Calculated properties

Crystal	System	Functional	Remark	Result
amorphous oxide of In and Ga in the atomic ratio 1:5	O atom (bonded to 3 Ga at 1.82 to 1.88 Å) (the lower in coupling of 2 such), defect-free, quenched sample 4	r2SCAN meta-GGA	such values missed their lab check; a learned potential made the glass	electric quadrupole coupling constant C_Q of the O-17 nucleus 4.25 MHz; electric field gradient asymmetry parameter 0.18
one bromine atom introduced into the amorphous Ru₅₀Ta₅₀ structure	mean over cells, no tunneling	RPBE + harmonic transition-state theory on rescaled r2SCAN geometries and vibrations	not checked against measurements; a site's energy may be too low, if the glass itself settled; a most stable site has a host atom moved to another place, and a lower one may have been missed; the chain of hops may not join up in DFT; for H in metallic glasses such barriers are mostly above the measured ones; a learned potential made the glass; may be off by several orders of magnitude	log10 diff. coeff. (m²/s) at 25 °C -48.9; log10 diff. coeff. (m²/s) at 100 °C -40.5; log10 diff. coeff. (m²/s) at 400 °C -25.6